Crystal; Symmetry; System; Method; Remark; Result
Cr3Si-type triniobium aluminide; -; Sb on the Al site, 1 in 8; PBEsol; -; substitution energy E_sub -0.4 eV
Ti-Cr-Ir compound TiCrIr6; P-6m2, No. 187; -; PBEsol; -; density of electronic states g(E) within roughly 0.4 eV on either side of the Fermi level 0.601 states/eV per atom
Nb3Si2 (niobium silicide); P4/mbm, No. 127; -; LDA; doubtful: it includes the strain energy of another functional's geometry; formation energy -0.7 eV atom⁻¹
Fe10Si (iron silicide); -; (100)-oriented film, about 10 Å thick; r2SCAN; -; work function 3.9 eV